crystal & space group & system & functional & remark & result \\
\hline
CoMoSi & #129 & - & DFT (PBEsol) & - & transverse speed of sound in a polycrystal 3.892 km/s; elastic Debye temperature 558.4 K \\
orthorhombic P2W & - & sheared by +6.75% between the [001] and [100] axes & hybrid DFT (HSE06) & - & density of states within about 0.2 eV of the Fermi level 0.119 states/eV per atom \\
ordered SnS0.4Se0.2Te0.4 & #12 & - & OFR2 & doubtful: it includes the strain energy of another functional's geometry & formation energy -0.34 eV per atom \\
SnCd3STe3 & P3m1 & - & hybrid DFT (HSE06) & - & calculated band gap 0.42 eV \\
Lu3O14Ta2Y3 & #5 & sheared by +3.6% between the [010] and [001] axes & DFT (r2SCAN) & - & hole mass (harmonic mean over directions) 1.811 m_e; energy relative to the unstrained cell 5.337 meV/atom; shear stress 3.636 GPa \\
Co7Sn & #225 & - & PET-OMat-S (machine-learned potential) & without LO-TO splitting & highest zone-center phonon frequency 297 cm⁻¹ \\
CdNi2 & Pnma & - & HSE12s & doubtful: the cell isn't fully relaxed & volume 15.3 Å³ per atom \\
Hg2S2SeZn & #36 & - & SOGGA11 & - & hole mass (harmonic mean over directions) 0.357 m_e \\